First-principles data

[rSCAN] Si [Ia-3], (110) surface, 7.0 Å film, hydrogen-capped (remark: doubtful: it includes the strain energy of another functional's geometry): surface formation energy with respect to the bulk and H2 molecules = -0.012 J m⁻²
[PBEsol] (001) SiGe surface [C2/c], 8.3 Å film, hydrogen-capped: surface formation energy with respect to the bulk and H2 molecules = 0.531 J m⁻²
[PBE] 2H-SiC [P63mc], (10-10) surface, 5.3 Å film, hydrogen-capped (remark: doubtful: it includes the strain energy of another functional's geometry): surface formation energy with respect to the bulk and H2 molecules = -0.030 J m⁻²
[PET-OMAD-S (machine-learned potential)] (111) germanium-I surface, 16.4 Å film, hydrogen-capped: surface formation energy with respect to the bulk and H2 molecules = 0.280 J m⁻²